DFT results

- bare Co(0001), surface Co atom (bonded to H and 9 Co; level with the adsorbate-free surface's top heavy atom; one of 4 alike) beside reacted SiH2Cl2 (split into Cl2Si (on Co) and 2 × H (on Co)), coverage 1.19 per nm²: r2SCAN ΔSCF on r2SCAN+rVV10 geometries (remark: its lab check passed, but had no case like this; other products may be lower; about the mean of a spin-split line) Co 2p3/2 CLS relative to the substrate component -0.03 eV, Co 2p3/2 XPS shift due to initial-state effects, measured from the substrate's own peak -0.05 eV, final-state (screening) contribution to the Co 2p3/2 binding energy shift from the substrate line 0.02 eV
- adsorbate-free CoSi2(111) cut to expose an intact Si-Co-Si sandwich layer, surface Co atom (bonded to H and 7 Si, and to B of the adsorbate; 0.4 Å below the adsorbate-free surface's top heavy atom) beside reacted B2H6 (split into B2H5 (on Co and Si) and H (on Co)), θ = 0.91 nm⁻²: PBEsol ΔSCF on r2SCAN+rVV10 geometries (remark: its lab check passed, but had no case like this; other products may be lower) Co 2p3/2 CLS relative to the substrate component 0.04 eV